Calculated properties

## Co2AlSi2 [P-3m1]
r2SCAN meta-GGA results
square root of the c-axis mean-square displacement (MSD) of Co at 298 K: 0.055 angstrom
r.m.s. amplitude of thermal vibration of Co transverse to the c-axis at T = 298 K: 0.059 angstrom
square root of the c-axis mean-square displacement (MSD) of Al at 298 K: 0.087 angstrom
r.m.s. amplitude of thermal vibration of Al transverse to the c-axis at T = 298 K: 0.059 angstrom
square root of the c-axis mean-square displacement (MSD) of Si at 298 K: 0.055 angstrom
r.m.s. amplitude of thermal vibration of Si transverse to the c-axis at T = 298 K: 0.071 angstrom